Within r2SCAN on r2SCAN+rVV10 geometries, substitutionally doped 2H-WS2 (P63/mmc, Cl on S, site fraction 6.25%, N_Cl = 2.3×10²¹ cm⁻³) (layered bulk crystal, periodic neutral dopants, pristine r2SCAN+rVV10 cell, no SOC) (remark: not checked against measurements) is found to have an EF − EC (rigid-band approximation, undoped host at the same electron concentration) of 0.272 eV and a g(EF) of the undoped host in the rigid-band model at equal electron concentration of 1.6e+22 per eV per cm³. Within optB88-vdW//rev-vdW-DF2, Al(CH3CH(CH2)CH3)3Br adsorbed on Al-terminated Al3Ti(110) (remark: the same calculation in rev-vdW-DF2 missed its lab check) is found to have a formation energy relative to Al(s), HBr(g), CH4(g) and H2(g) of 4.65 eV. Within PBE0-D3(BJ)/SMD//B3LYP-D4 with no outer waters, the aqueous conversion of [Cu(C3H6NO2)(H2O)4]⁺ (octahedral, doublet, ligand bound by 1 amine N and 1 carboxyl O) to [Cu(C3H6NO2)(H2O)2]⁺ (square planar, doublet, ligand bound by 1 amine N and 1 carboxyl O) (balanced by liquid water; ligand, in any protonation state: L-alaninate) (remark: not checked against measurements) is found to have a ΔG° at 25 °C of 1.9 kJ mol⁻¹. e + C2H5I → H + CH3CHI+ + 2e (dissociative ionization, gas phase) (parent molecule: iodoethane) was studied in r2SCAN-D4//ωB97X-D3(BJ), where its thermochemical onset at 0 K equals 11.64 eV. a layer of adsorbed CHC on β-Mo2N(001) with mixed Mo/N termination (A = 1.08 nm²) was studied in RPBE//rev-vdW-DF2 (remark: not checked against measurements), where its mean formation energy per adsorbate at 0.9 per nm², against CH4(g) and H2(g) equals 2.85 eV, its mean formation energy per adsorbate at 1.9 per nm², against CH4(g) and H2(g) equals 2.90 eV, its mean formation energy per adsorbate at 3.7 per nm², against CH4(g) and H2(g) equals 2.92 eV, its mean formation energy per adsorbate at 5.6 per nm², against CH4(g) and H2(g) equals 3.00 eV, its mean formation energy per adsorbate at 6.5 per nm², against CH4(g) and H2(g) equals 3.28 eV and its mean formation energy per adsorbate at 7.4 per nm², against CH4(g) and H2(g) equals 3.49 eV. Within r2SCAN, tungsten diffusing interstitially in zirconium mononitride in No. 225 is found to have a Bader atomic charge of tungsten in the transition-state configuration of 0.81 e, a transition-state tungsten magnetic moment of 0.0 μB, a V_rel (saddle point) of 26.8 Å3, a closest W-N contact in the saddle-point configuration of 1.86 Å and a closest W-Zr contact in the saddle-point configuration of 2.38 Å. Within one-shot HSE06 on r2SCAN+rVV10 orbitals and geometries, a vacuum-separated Hf0.5Zr0.5O2 (001) slab containing 4 cation planes and constructed from the non-centrosymmetric orthorhombic structure (space group Pca2_1) (polar c axis, alternating Hf/Zr planes, (1×2) surface cell, 1 O²⁻ added to the positive face and as many removed from the negative face per 53 Å²) (remark: not checked against measurements) is found to have a ΔE_bulk of the parent phase relative to the m-phase (P21/c) of 66.7 meV per cation. Rh2Si in No. 62 (off-stoichiometric, +0.2 at.% Rh) was studied in RPBE + dilute-defect thermodynamics (remark: the same calculation in r2SCAN missed its lab check on diffusion in compounds; a lower path may exist), where its effective Arrhenius activation energy at 300 °C for vacancy-mechanism diffusion along [010] via V_Si, vacancy formation included equals 3.17 eV, its effective activation energy for diffusion along b via the Rh antisite-vacancy pair at 300 °C (formation + migration) equals 2.66 eV and its total effective activation energy along b for diffusion by vacancy pairs (divacancies) at 300 °C, formation plus migration equals 3.11 eV. the transition state for diffusion of O into the Al-terminated θ-CuAl2(001) surface (the most weakly bound atom of an adsorbed layer of 9.6 O atoms/nm² (7 per cell), with the others left on the surface, between its most stable site on the surface and that up to 2.15 Å deep) was studied in rev-vdW-DF2 (remark: the layer reconstructs the surface, and other reconstructions may be lower; a whole plane shifted sideways, so it may depend on the slab's size), where its max. host atom displacement (combined effect of all O in the cell) equals 1.43 Å and its total strain energy of the substrate in the simulation cell, arising from all its O atoms equals 2.62 eV. Within HISS, interstitial O in amorphous In-Zn oxide (In:Zn = 1:5) (Fermi level at the conduction band minimum, against ½O2) (remark: a learned potential made the glass; not checked against measurements, and a related check on crystals missed) is found to have a root-mean-square deviation of the formation energy from its site average, charge 0 of 0.23 eV and a root-mean-square deviation of the formation energy from its site average, charge -2 of 0.53 eV. Within r2SCAN+rVV10//rev-vdW-DF2, the dissociation step *(CH3)2NNH2 → *N(CH3)2 + *NH2 on the (111) facet of Cu (remark: not checked against measurements) is found to have a ΔE of reaction with adsorbates at infinite separation of -0.72 eV. Within r2SCAN+rVV10, S-substitutional Hf in freestanding ML 2H-MoS2 is found to have a preferred charge state when the Fermi level lies at the middle of the band gap of 0.00 e. ZrO2:Mn (3.12 cat%) in the monoclinic P21/c phase with compensating V_O on 1.56% of sites (0 GPa, Zr31MnO63 quasirandom supercell, single configuration) was studied in r2SCAN+rVV10 (remark: not checked against measurements), where its ΔE relative to the polar Pca2_1 phase equals -30.2 meV per formula unit. Within scalar-relativistic r2SCAN, an isolated pair of neutral Mo and Au atoms (lowest electronic state found, spin-unrestricted) is found to have a ⟨S²⟩(R = 0.35 Å) of 0.75, a ⟨S²⟩(R = 0.4 Å) of 3.75, a ⟨S²⟩(R = 0.45 Å) of 3.75, a ⟨S²⟩(R = 0.5 Å) of 3.75, a ⟨S²⟩(R = 0.6 Å) of 3.76 and a ⟨S²⟩(R = 0.7 Å) of 8.76. Within r2SCAN ΔSCF on r2SCAN+rVV10 geometries, a C atom (in C3H9HfO3; bonded to 3 H and O; C-O 1.40 Å; one of 2 alike) of reacted Hf(OMe)4 (split into C3H9HfO3 (on O and Si) and CH3O (on Si)) on dried amorphous SiO2, with strained, exposed Si and 1.4 free OH per nm² (coverage 0.69 per nm²) (remark: its lab check passed, but had no case like this; one small patch, and a learned potential made the glass; the surface is metastable, as it has a lower form; other products may be lower) is found to have a C 1s core-electron binding energy (CEBE) from the adsorbate-free substrate's vacuum level on a scale anchored to one measured line of 291.67 eV. GaN (P63mc) with Ge on 2.08% of the Ga sites (9.2×10²⁰ cm⁻³) (periodic array of neutral dopants, at the undoped r2SCAN lattice, site symmetry 3m) was studied in r2SCAN (remark: not checked against measurements), where its average Ge nearest-neighbor distance equals 1.887 Å, its smallest first-neighbour distance around germanium equals 1.885 Å, its d_max(Ge–NN) equals 1.892 Å, its displacement of the Ge atom from its ideal lattice site equals 0.00 Å and its average nearest-neighbor distance of the replaced atom in the undoped crystal equals 1.948 Å. Within DD-RSH-CAM, interstitial phosphorus in α-gallium(III) oxide (remark: a lower state may be missing; a further charge may be stable; this method missed its lab check) is found to have a maximum stable charge state, q_max of 5 e and a q_min (lowest stable charge state) of -1 e. the gas-phase dissociative ionization e⁻ + RhH → Rh + H⁺ + 2 e⁻ was studied in B2GP-PLYP-D3(BJ)//ωB97X-D3(BJ) (remark: not checked against measurements; a ground state's spin is unsure; an atom's spin-orbit lowering may be too small), where its thermochemical onset at 0 K equals 16.34 eV. An O atom (neighbours Zn at 2.01 Å (which has 5 O), Zn at 2.05 Å (4 O), In at 2.16 Å (5 O), In at 2.16 Å (4 O); 3.52 Å from the defect) at an O vacancy (charge +1; the missing O was bonded to 3 In and 1 Zn; nearest metals In at 1.9 Å, Zn at 2.2 Å, In at 2.5 Å, In at 2.8 Å and In at 2.9 Å) in low-density non-crystalline InGaZnO4 (mass density 5.53 g/cm³) was studied in LAK on r2SCAN geometries (remark: a learned potential made the glass; this form is never the stable one in HSE06), where its s-channel spin population in the atom's projector augmented-wave sphere equals 0.009 electrons and its p-orbital spin population in the atom's PAW sphere equals 0.068 electrons. A surface W atom (bonded to 10 W, and to F of the adsorbate; 0.3 Å above the adsorbate-free surface's top heavy atom) beside reacted hexafluorobutadiene (split into 3 × F (on W) and C4F3 (on W)) on bare W(110) (coverage 0.88 per nm²) was studied in PBEsol ΔSCF on r2SCAN+rVV10 geometries (remark: its lab check passed, but had no case like this; other products may be lower), where its binding energy Eb of the tungsten 4f7/2 level with respect to the Fermi energy after calibration to one experimental line equals 31.79 eV and its tungsten 4f7/2 core-electron binding energy shift (ΔCEBE) from the same level in the substrate equals 0.40 eV. Within HSE06, a vacant O site with 2 of the surrounding O atoms replaced by 2 N near the SiO2/InGaZnO4 interface (both amorphous, model 2) (1.3 Å deep in a-InGaZnO4, measured from interface 2) (remark: one site in one model; a metastable level; this method missed its lab check) is found to have a +2/+1 trap level above the valence band edge of amorphous InGaZnO4 of 1.20 eV and a +1/0 trap level above the valence band edge of amorphous InGaZnO4 of 1.47 eV. Within HSE06 on r2SCAN geometries, an O atom (bonded to 1 In, 1 Ga and 2 Zn at 1.84 to 2.34 Å) in amorphous 2:1:2 indium-gallium-zinc oxide (undefected host, quenched structure no. 3) (remark: such values missed their lab check; a learned potential made the glass) is found to have an oxygen-17 quadrupolar coupling C_Q of 4.04 MHz. The reaction Si (adatom) + Sb (top layer) → Si (top layer) + Sb (adatom) (an adatom's exchange into the top layer) on clean Si(001)-2×1, with its top layer of Sb (2.36 nm² cell) was studied in transition-state theory on r2SCAN+rVV10 (remark: not checked against measurements), where its log10 of the rate constant in s⁻¹ at 400 °C equals 7.4, its log10 of the rate constant in s⁻¹ at 600 °C equals 8.6, its log10 of the rate constant in s⁻¹ at 800 °C equals 9.3 and its log10 of the rate constant in s⁻¹ at 1000 °C equals 9.8. Within r2SCAN+rVV10, a vacuum-separated ZrO2 (011) slab containing 8 cation planes and constructed from the non-centrosymmetric orthorhombic structure (space group Pca2_1) (P ∥ c, 3 H2O(ads) per face and 1 H⁺ transferred (+ face → − face) per 38 Å² cell) (remark: not checked against measurements) is found to have a mean cation–anion bond length in cation layer 1 (numbered from the positively polarized face) of 2.124 Å, a mean cation–anion bond length in cation layer 2 (numbered from the positively polarized face) of 2.160 Å, a mean cation–anion bond length in cation layer 3 (numbered from the positively polarized face) of 2.148 Å, a mean cation–anion bond length in cation layer 4 (numbered from the positively polarized face) of 2.148 Å, a mean cation–anion bond length in cation layer 5 (numbered from the positively polarized face) of 2.148 Å and a mean cation–anion bond length in cation layer 6 (numbered from the positively polarized face) of 2.148 Å. Within HSE06, boron on the carbon site complexed with oxygen on the carbon site in 4H-silicon carbide (ground-state configuration in each charge state) (remark: not checked against measurements) is found to have a lowest principal value of the force dipole tensor at defect charge q = +1, Fermi level at the top of the valence band (positive when it dilates the crystal) of 4.3 eV, an intermediate principal component of the defect elastic dipole in charge state +1, Fermi energy at the valence-band maximum, positive for a defect that expands the host of 5.0 eV and a largest elastic dipole eigenvalue at charge +1, Fermi energy at the valence-band maximum (positive if the lattice expands) of 6.9 eV. An In atom (bonded to 6 O at 2.13 to 2.38 Å) in a-InGaO (In:Ga = 3:1) (undefected host, quenched structure no. 1) was studied in HSE06 on r2SCAN geometries (remark: such values missed their lab check, which had only other elements; a learned potential made the glass), where its ¹¹⁵In C_Q equals -240 MHz. Within HSE06 ΔSCF on r2SCAN+rVV10 geometries, a surface N atom (bonded to 2 H and Si, and to Hf of the adsorbate; donating 2 H bonds to N; 0.8 Å below the adsorbate-free surface's top heavy atom) beside intact adsorbed Hf(NMe2)4 on Si3N4 (amorphous, 4.3 NH2 + 4.3 NH per nm²) (coverage = 0.86/nm2) (remark: its lab check passed, but had no case like this; one small patch, and a learned potential made the glass; the surface is metastable, as it has a lower form; a bond of the surface opens) is found to have a N 1s core-electron binding energy (CEBE) from the adsorbate-free substrate's vacuum level on a scale anchored to one measured line of 402.68 eV and a nitrogen 1s core-electron binding energy shift (ΔCEBE) from the same level in the substrate of 1.61 eV. The reaction Ti-O + H2O → Ti-OH + H-O of one molecule with one Ti-O bond in amorphous SrTiO3 (at one 1.78 Å bond picked as typical, with the attacked Ti bonded to 4 O, and the leaving O to 1 Ti and 3 Sr at angles of 99°, 108° and 133° to the bond, at the transition state) was studied in r2SCAN+rVV10 (remark: a learned potential made the glass; other bonds change too; the attacked bond doesn't fully break), where its imaginary vibrational frequency with the remaining glass atoms frozen equals 107 1/cm, its leaving-group distance d(Ti–O_lg) at the attacked Ti equals 1.92 Å, its distance from the molecule-derived O to the attacked Ti site equals 2.46 Å, its distance of the transferred hydrogen atom from the molecule's oxygen atom equals 1.42 Å and its d(O_leaving–H_transferred) equals 1.07 Å. Within B2GP-PLYP-D3(BJ)//ωB97X-D3(BJ), dissociative electron attachment to gas-phase GaFI yielding GaI⁻ + F (remark: not checked against measurements) is found to have a thermochemical onset at 0 K of 2.82 eV. a free-standing (100) film of 6 cation layers cut from body-centred tetragonal (P42/mnm) GaN (hkl for a 5.5 × 5.5 × 3.2 Å cell, 2×1 in-plane cell, +2 H2O per face per 35 Å²) was studied in r2SCAN on r2SCAN+rVV10 geometries (remark: not checked against measurements; sensitive to the arrangement of H), where its abs. face-to-face vacuum-level offset equals 0.01 eV. Within CCSD(T)//PBE0-D3(BJ), the gas-phase reaction CrO2F2 → CrO2F + F (remark: the program warned about an electronic state; a large T1 diagnostic) is found to have a bond strength as the dissociation enthalpy at T = 298 K of 415.7 kJ mol⁻¹. Within r2SCAN+rVV10, a substrate-free HfO2 film 6 cation layers thick, cut parallel to the (001) plane of the antipolar Pbca crystal (Miller indices referred to a 10.0 × 5.2 × 5.0 Å cell, under -3% biaxial strain, clean surfaces) (remark: not checked against measurements) is found to have a σxx of the identically strained bulk (x ∥ 5.06 Å in-plane lattice vector, tensile > 0) of -18.52 GPa, a bulk stress σyy at the same strain (y in-plane and perpendicular to the 5.06 Å cell edge, tension positive) of -14.93 GPa, an unsigned in-plane shear stress of the strain-matched bulk in the direction of the 5.06 Å cell edge of 0.00 GPa, a surface stress component parallel to the 5.06 Å lattice vector (positive = tensile) of 3.86 N/m, a surface stress perpendicular to the 5.06 Å cell edge (tensile positive) of 3.77 N/m and an abs. shear surface stress (along the 5.06 Å cell axis) of 0.01 N/m.